We ran PET-OMAD-S (machine-learned potential) on Ir5Au (P4/mmm) and found that its compression modulus is 306 GPa. When Cr5Cu (P4/mmm) is calculated with DFT (PBEsol), the compression modulus is 252 GPa. We ran PET-OMat-S (machine-learned potential) on PdPt6 (C2/m) and found that its compression modulus is 234 GPa. When MgCd3Se2Te2 (Cmm2) is calculated with PET-MAD-S 1.6 (machine-learned potential), the compression modulus is 42 GPa. When VAl4 (Im-3m) is calculated with MACE-MPA-0 (machine-learned potential), the compression modulus is 68 GPa. We ran DFT (PBEsol) on Ag8Ge (I4/mmm) and found that its compression modulus is 114 GPa. We ran PET-OMat-S (machine-learned potential) on Ag2CdGeSeTe3 (Aem2) (Cm ordered phase, 42% dissimilar pairs) and found that its compression modulus is 39 GPa. We ran SG4 on Nb6NiPt (Pm-3) and found that its compression modulus is 211 GPa. When UAs (Fm-3m) is calculated with DFT-LDA, the compression modulus is 109 GPa. In experiments on it, the bulk modulus is 90 GPa. When BaLiZnAl (R3m) is calculated with SevenNet-0 (machine-learned potential), the compression modulus is 34 GPa. When NbTe (P6_3/mmc) is calculated with r2SCAN meta-GGA, the compression modulus is 123 GPa. We ran HSE06 hybrid DFT on AuScO2 (R-3m) (constrained to the AgScO2 lattice) and found that its compression modulus is 143 GPa. We ran SevenNet-0 (machine-learned potential) on LiTaTe2 (P6_3/mmc) and found that its compression modulus is 50 GPa. We ran PET-OMat-S (machine-learned potential) on V6NO (R-3) (remark: doubtful: the cell is unstable against strain in DFT) and found that its compression modulus is 70 GPa. When Sr2CuPd3P4 (P-4m2) is calculated with PET-OMat-S (machine-learned potential), the compression modulus is 93 GPa. When Y2TiNiSi2 (P-4m2) is calculated with PET-OMat-S (machine-learned potential), the compression modulus is 97 GPa.